Calculated properties

PdNiSi2 in Pmc21 was studied in PBEsol, where its volume equals 13.2 A^3/atom.
Within AM05, Zr4CN3 in #221 is found to have a volume of 12.1 A^3/atom.